crystal, space group, functional, a [angstrom], lattice parameter c [angstrom], mass per unit volume [g/cc], average nearest-neighbor distance ⟨dNN⟩ [angstrom]
tetragonal Ti2Ru3Ni2Al3, P4mm, r2SCAN meta-GGA, 3.027, 14.49, 7.466, 2.566